First-principles data

non-crystalline In-Ga oxide of metal composition In:Ga = 2:1, O atom (bonded to 2 In and 1 Ga; 3.87 Å from the defect) at an O vacancy (charge +2; the missing O was bonded to 4 In; nearest metals In at 2.3 Å, In at 2.3 Å, In at 2.5 Å, In at 2.7 Å and Ga at 3.8 Å)
functional: LAK on r²SCAN geometries
remark: such values missed their lab check; a learned potential made the glass
quadrupole coupling C_Q of ¹⁷O: 4.70 MHz

non-crystalline Ga$_{2}$O$_{3}$, O atom (bonded to 3 Ga; to 2 Ga without the defect; 2.92 Å from the defect) at an O vacancy (charge +2; the missing O was bonded to 3 Ga; nearest metals Ga at 1.8 Å, Ga at 2.5 Å, Ga at 2.5 Å, Ga at 2.5 Å and Ga at 3.1 Å)
functional: r2SCAN
remark: such values missed their lab check; a learned potential made the glass; includes a lasting rearrangement of the glass
quadrupole coupling C_Q of ¹⁷O: 5.48 MHz
field-gradient asymmetry η: 0.67

a-InGaZnO$_{4}$ model prepared by cooling at 3 K/ps, O atom (bonded to 1 In, 1 Ga and 2 Zn; to 2 In, 1 Ga and 1 Zn without the defect; 2.62 Å from the defect) at an O vacancy holding two H (charge 0; as two H on metals; the missing O was bonded to 2 In and 2 Zn; nearest metals In at 2.0 Å, Zn at 2.0 Å, Zn at 2.2 Å, In at 2.7 Å and Ga at 3.3 Å)
functional: r2SCAN
remark: such values missed their lab check; a learned potential made the glass
quadrupole coupling C_Q of ¹⁷O: 3.75 MHz
field-gradient asymmetry η: 0.74

non-crystalline Ga-Zn oxide of metal composition Ga:Zn = 1:5, O atom (bonded to 2 Ga and 2 Zn at 1.86 to 2.30 Å), defect-free, quenched sample 7
functional: HSE06 on r²SCAN geometries
remark: such values missed their lab check; a learned potential made the glass
quadrupole coupling C_Q of ¹⁷O: -3.63 MHz

non-crystalline In–Ga–Zn oxide with [In]:[Ga]:[Zn] = 2:1:2, O atom (bonded to 3 In and 1 Zn at 2.06 to 2.18 Å), defect-free, quenched sample 5
functional: HSE06 on r²SCAN geometries
remark: such values missed their lab check; a learned potential made the glass
quadrupole coupling C_Q of ¹⁷O: -2.25 MHz

non-crystalline In-Ga oxide of metal composition In:Ga = 1:5, O atom (bonded to 1 In and 2 Ga; 2.84 Å from the defect) at an O vacancy holding two H (charge 0; as two H on metals; the missing O was bonded to 3 Ga; nearest metals Ga at 1.9 Å, Ga at 2.0 Å, Ga at 2.1 Å, Ga at 3.7 Å and Ga at 3.9 Å)
functional: LAK on r²SCAN geometries
remark: such values missed their lab check; a learned potential made the glass
quadrupole coupling C_Q of ¹⁷O: 5.22 MHz

amorphous In-Zn oxide (In:Zn = 1:1), O atom (bonded to 2 In and 1 Zn; 1.64 Å from the defect) at an O vacancy holding two H (charge +2; as one H on metal and a hydroxyl; the missing O was bonded to 3 In; nearest metals In at 1.9 Å, In at 2.3 Å, In at 2.7 Å, Zn at 3.3 Å and Zn at 3.4 Å)
functional: LAK on r²SCAN geometries
remark: such values missed their lab check; a learned potential made the glass; includes a lasting rearrangement of the glass
quadrupole coupling C_Q of ¹⁷O: 2.43 MHz

non-crystalline In–Ga–Zn oxide with [In]:[Ga]:[Zn] = 2:3:1, O atom (bonded to 2 Ga and 1 Zn at 1.83 to 1.91 Å), defect-free, quenched sample 6
functional: r2SCAN
remark: such values missed their lab check; a learned potential made the glass
quadrupole coupling C_Q of ¹⁷O: 5.84 MHz
field-gradient asymmetry η: 0.57

non-crystalline In–Ga–Zn oxide with [In]:[Ga]:[Zn] = 2:1:3, O atom (bonded to 1 In and 3 Zn; 2.49 Å from the defect) at an O vacancy holding two H (charge 0; as two H on metals; the missing O was bonded to 3 In and 1 Zn; nearest metals In at 2.0 Å, Zn at 2.3 Å, In at 2.5 Å, In at 2.5 Å and Zn at 2.6 Å)
functional: r2SCAN
remark: such values missed their lab check; a learned potential made the glass
quadrupole coupling C_Q of ¹⁷O: -2.98 MHz
field-gradient asymmetry η: 0.70

amorphous In-Ga-Zn oxide (In:Ga:Zn = 5:1:3), O atom (bonded to 4 In; 3.45 Å from the defect) at an O vacancy with one H 2.4 Å away (charge -1; as H on metal; the missing O was bonded to 2 In, 1 Ga and 1 Zn; the metals nearest to the vacant site are In at 1.5 Å, In at 1.8 Å, Zn at 2.6 Å, Ga at 2.9 Å and Zn at 3.7 Å)
functional: LAK on r²SCAN geometries
remark: such values missed their lab check; a learned potential made the glass; it may ionize in a larger cell; metals trap two of the electrons, and in HSE06 such forms are almost never as stable as charge +1
quadrupole coupling C_Q of ¹⁷O: -1.04 MHz

non-crystalline Ga-Zn oxide of metal composition Ga:Zn = 1:2, O atom (bonded to 2 Ga and 1 Zn; 3.15 Å from the defect) at an O vacancy (charge 0; the missing O was bonded to 1 Ga and 2 Zn; nearest metals Zn at 1.3 Å, Ga at 1.6 Å, Zn at 1.7 Å, Zn at 3.4 Å and Ga at 3.5 Å)
functional: HSE06 on r²SCAN geometries
remark: such values missed their lab check; a learned potential made the glass
quadrupole coupling C_Q of ¹⁷O: 4.89 MHz

non-crystalline Ga-Zn oxide of metal composition Ga:Zn = 5:1, O atom (bonded to 3 Ga; to 2 Ga without the defect; 2.56 Å from the defect) at an O vacancy with one H 2.1 Å away (charge -1; as H on metal; the missing O was bonded to 3 Ga; the metals nearest to the vacant site are Ga at 1.5 Å, Ga at 1.6 Å, Ga at 2.1 Å, Ga at 3.2 Å and Zn at 3.3 Å)
functional: LAK on r²SCAN geometries
remark: such values missed their lab check; a learned potential made the glass; metals trap two of the electrons
quadrupole coupling C_Q of ¹⁷O: 4.78 MHz

amorphous In2O3, O atom (bonded to 4 In at 2.15 to 2.24 Å), defect-free, quenched sample 6
functional: r2SCAN
remark: such values missed their lab check; a learned potential made the glass; the sign means little, as η is near 1
quadrupole coupling C_Q of ¹⁷O: -1.84 MHz
field-gradient asymmetry η: 0.98

non-crystalline In-Ga oxide of metal composition In:Ga = 1:2, O atom (bonded to 2 In and 1 Ga at 1.80 to 2.25 Å), defect-free, quenched sample 6
functional: HSE06 on r²SCAN geometries
remark: such values missed their lab check; a learned potential made the glass
quadrupole coupling C_Q of ¹⁷O: 4.63 MHz

non-crystalline In–Ga–Zn oxide with [In]:[Ga]:[Zn] = 4:1:1, O atom (bonded to 2 In and 1 Ga; 2.85 Å from the defect) at an O vacancy holding two H (charge +2; as one H on metal and a hydroxyl; the missing O was bonded to 3 In and 1 Zn; nearest metals In at 2.1 Å, In at 2.3 Å, Zn at 2.3 Å, In at 2.6 Å and Ga at 3.3 Å)
functional: r2SCAN
remark: such values missed their lab check; a learned potential made the glass
quadrupole coupling C_Q of ¹⁷O: 3.06 MHz
field-gradient asymmetry η: 0.51

non-crystalline In-Ga oxide of metal composition In:Ga = 1:1, O atom (bonded to 2 In and 2 Ga at 1.97 to 2.21 Å), defect-free, quenched sample 6
functional: r2SCAN
remark: such values missed their lab check; a learned potential made the glass
quadrupole coupling C_Q of ¹⁷O: 1.86 MHz
field-gradient asymmetry η: 0.74

non-crystalline In-Ga oxide of metal composition In:Ga = 3:1, O atom (bonded to 2 In and 1 Ga; 2.80 Å from the defect) at interstitial H (charge -1; as H on metal; nearest metals Ga at 1.7 Å, In at 2.3 Å, Ga at 2.9 Å, Ga at 3.2 Å and In at 3.3 Å)
functional: LAK on r²SCAN geometries
remark: such values missed their lab check; a learned potential made the glass; usually not the lowest form at this charge
quadrupole coupling C_Q of ¹⁷O: 5.23 MHz

amorphous In-Zn oxide (In:Zn = 1:2), O atom (bonded to 1 In and 3 Zn; 2.99 Å from the defect) at an O vacancy (charge 0; the missing O was bonded to 2 In and 1 Zn; nearest metals In at 1.6 Å, Zn at 1.6 Å, In at 2.1 Å, Zn at 2.9 Å and Zn at 3.2 Å)
functional: HSE06 on r²SCAN geometries
remark: such values missed their lab check; a learned potential made the glass; the sign means little, as η is near 1
quadrupole coupling C_Q of ¹⁷O: -1.37 MHz

non-crystalline In–Ga–Zn oxide with [In]:[Ga]:[Zn] = 1:4:1, O atom (bonded to 3 Ga; 3.51 Å from the defect) at interstitial H (charge -1; as a hydroxyl; nearest metals Ga at 2.3 Å, Ga at 2.4 Å, Ga at 2.6 Å, Ga at 2.7 Å and Ga at 2.8 Å)
functional: HSE06 on r²SCAN geometries
remark: such values missed their lab check; a learned potential made the glass; metals trap two of the electrons, and in HSE06 such forms are almost never as stable as charge +1; includes a lasting rearrangement of the glass
quadrupole coupling C_Q of ¹⁷O: 3.64 MHz

non-crystalline In–Ga–Zn oxide with [In]:[Ga]:[Zn] = 10:1:1, O atom (bonded to 1 In and 3 Zn; 3.42 Å from the defect) at interstitial H (charge -1; as a hydroxyl; nearest metals In at 2.3 Å, Zn at 2.4 Å, In at 2.5 Å, In at 2.7 Å and In at 2.9 Å)
functional: LAK on r²SCAN geometries
remark: such values missed their lab check; a learned potential made the glass; it may ionize in a larger cell; metals trap two of the electrons, and in HSE06 such forms are almost never as stable as charge +1; includes a lasting rearrangement of the glass
quadrupole coupling C_Q of ¹⁷O: -2.01 MHz

non-crystalline In-Zn oxide of metal composition In:Zn = 1:5, O atom (bonded to 4 Zn; 3.76 Å from the defect) at an O vacancy holding two H (charge +2; as one H on metal and a hydroxyl; the missing O was bonded to 4 Zn; nearest metals Zn at 1.9 Å, Zn at 2.0 Å, Zn at 2.2 Å, Zn at 2.4 Å and Zn at 2.7 Å)
functional: r2SCAN
remark: such values missed their lab check; a learned potential made the glass
quadrupole coupling C_Q of ¹⁷O: -2.41 MHz
field-gradient asymmetry η: 0.77

non-crystalline In–Ga–Zn oxide with [In]:[Ga]:[Zn] = 3:2:1, O atom (bonded to 1 In and 2 Ga; 2.78 Å from the defect) at an O vacancy holding two H (charge 0; as two H on metals; the missing O was bonded to 2 In and 2 Ga; nearest metals Ga at 1.6 Å, Ga at 1.9 Å, In at 2.9 Å, In at 3.4 Å and In at 3.5 Å)
functional: LAK on r²SCAN geometries
remark: such values missed their lab check; a learned potential made the glass; includes a lasting rearrangement of the glass
quadrupole coupling C_Q of ¹⁷O: 4.11 MHz

non-crystalline In–Ga–Zn oxide with [In]:[Ga]:[Zn] = 1:3:2, O atom (neighbours Zn at 1.89 Å (which has 4 O), Ga at 1.90 Å (5 O), Ga at 1.99 Å (3 O); 3.13 Å from the defect) at an O vacancy holding one H (charge -1; as H on metal; the missing O was bonded to 2 Ga and 1 Zn; nearest metals Ga at 1.5 Å, Ga at 1.6 Å, Zn at 2.0 Å, Ga at 3.5 Å and Zn at 3.5 Å)
functional: LAK on r²SCAN geometries
remark: such values missed their lab check; a learned potential made the glass; metals trap two of the electrons, and in HSE06 such forms are almost never as stable as charge +1
quadrupole coupling C_Q of ¹⁷O: 4.28 MHz
field-gradient asymmetry η: 0.64

amorphous In-Zn oxide (In:Zn = 5:1), O atom (bonded to 4 In; 2.79 Å from the defect) at an O vacancy holding one H (charge +1; as H on metal; the missing O was bonded to 2 In and 1 Zn; nearest metals Zn at 1.9 Å, In at 2.2 Å, In at 2.5 Å, Zn at 3.2 Å and In at 3.2 Å)
functional: r2SCAN
remark: such values missed their lab check; a learned potential made the glass; the sign means little, as η is near 1
quadrupole coupling C_Q of ¹⁷O: 3.64 MHz
field-gradient asymmetry η: 0.90

amorphous In-Ga-Zn oxide (In:Ga:Zn = 1:3:6), O atom (bonded to 3 Zn at 1.83 to 1.95 Å), defect-free, quenched sample 8
functional: HSE06 on r²SCAN geometries
remark: such values missed their lab check; a learned potential made the glass
quadrupole coupling C_Q of ¹⁷O: 5.36 MHz

non-crystalline Ga-Zn oxide of metal composition Ga:Zn = 1:1, O atom (bonded to 3 Ga and 1 Zn; to 2 Ga and 1 Zn without the defect; 3.28 Å from the defect) at an O vacancy (charge 0; the missing O was bonded to 2 Ga and 1 Zn; nearest metals Ga at 1.5 Å, Ga at 1.7 Å, Ga at 3.5 Å, Ga at 3.6 Å and Zn at 3.6 Å)
functional: HSE06 on r²SCAN geometries
remark: such values missed their lab check; a learned potential made the glass; includes a lasting rearrangement of the glass
quadrupole coupling C_Q of ¹⁷O: -1.47 MHz

non-crystalline In–Ga–Zn oxide with [In]:[Ga]:[Zn] = 1:2:1, O atom (bonded to 2 Ga and 1 Zn; 3.11 Å from the defect) at an O vacancy with one H 3.5 Å away (charge -1; as H on metal; the missing O was bonded to 1 In and 2 Ga; the metals nearest to the vacant site are In at 1.5 Å, Ga at 1.7 Å, In at 2.6 Å, Ga at 2.9 Å and Ga at 3.2 Å)
functional: LAK on r²SCAN geometries
remark: such values missed their lab check; a learned potential made the glass; metals trap two of the electrons, and in HSE06 such forms are almost never as stable as charge +1
quadrupole coupling C_Q of ¹⁷O: 3.74 MHz